Computed values

Zr4GaSnN2 (space group P-6m2) | r2SCAN meta-GGA | absorption of a small sphere in water (400 to 700 nm): 14 μm²/μm³ | absorption of a small sphere in water (700 to 1350 nm): 6.0 μm²/μm³
Mg4Zn3Sn (space group P4/mmm) | r2SCAN meta-GGA | wavelength (dip in reflectance): 560 nm | reflectance (dip in reflectance): 75 %